Calculated properties

With transition-state theory on rev-vdW-DF2//r2SCAN+rVV10 (no better than guessing on published processes), we obtain for the initial uptake of TiI4 with no inhibitor on bare Cu(111) versus methylated amorphous SiO2 (a model of SiOCH), with 2.8 Si-CH3 and 1.4 OH per nm² (precursor at 10 Pa) (remark: this method missed its lab check on sticking probabilities; first steps on ideal surfaces, not a film's selectivity; one patch of a glass that a learned potential made; the slab may have a lower form; this approach missed its lab check on selectivity; uptake on Cu(111) may be too high) a log10 of the uptake rate ratio of Cu(111) to SiOCH at 250 °C of 4.2 and a log10 of the uptake rate ratio of Cu(111) to SiOCH at 400 °C of 3.9.